{"compound": "LaPS₃", "space_group": "Pna2₁, orthorhombic", "method": "HSE06", "remark": "relaxed again to a b axis 11% longer than its try's", "Heyd–Scuseria–Ernzerhof (HSE06) bulk modulus B [GPa]": 49.8, "shear modulus (HSE06) [GPa]": 24, "HSE06 Young's modulus [GPa]": 62}
{"compound": "BaMo₄Sb₂O₁₆", "space_group": "C2/c, monoclinic", "method": "HSE06+D3", "Heyd–Scuseria–Ernzerhof (HSE06) bulk modulus B [GPa]": 29, "shear modulus (HSE06) [GPa]": 21, "HSE06 Young's modulus [GPa]": 51}